When Pb₂MgUO₆ (R3, #146) is calculated with HSE06, the theoretical band gap is 2.80 eV.
When TiReTc₂ (I4/mmm, #139) is calculated with r2SCAN, the theoretical band gap is 0.00 eV.
We ran PBEsol on Ti₂TaRu₃ (P3̄m1, #164) and found that its theoretical band gap is 0.00 eV.
When LiIrS₂ (R3̄m, #166) is calculated with HSE06, the theoretical band gap is 2.12 eV.
We ran HSE06 on HgZn3O4 (P21) and found that its theoretical band gap is 2.01 eV.
We ran HSE06+D3 on Si4CH3Br (P3) and found that its theoretical band gap is 1.73 eV.
When NaLiO (P6₃/mmc, #194) is calculated with vdW-DF3-opt2, the theoretical band gap is 3.11 eV.
We ran r²SCAN+rVV10 on Y2POF (P-3m1) and found that its theoretical band gap is 2.03 eV.
When LiCaP (P6₃/mmc, #194) is calculated with DD-RSH-CAM, the theoretical band gap is 2.11 eV.
We ran r²SCAN+rVV10 on NaYTe₂ (R3̄m, #166) and found that its theoretical band gap is 1.49 eV.
When TlAg₅CdSe₄ (Cm, #8) is calculated with HSE06, the theoretical band gap is 0.87 eV.
We ran HSE06 on LiLuO2 (I41/amd) and found that its theoretical band gap is 5.90 eV.
When SrLuReH6 (F-43m) is calculated with HSE06, the theoretical band gap is 3.02 eV.
When BPN₂ (Pmn2₁, #31) is calculated with HSE06, the theoretical band gap is 2.47 eV.
We ran r2SCAN on CsMoAsO₆ (Ima2, #46) and found that its theoretical band gap is 2.45 eV.
We ran r²SCAN+rVV10 on BiInF6 (R-3) and found that its theoretical band gap is 4.78 eV.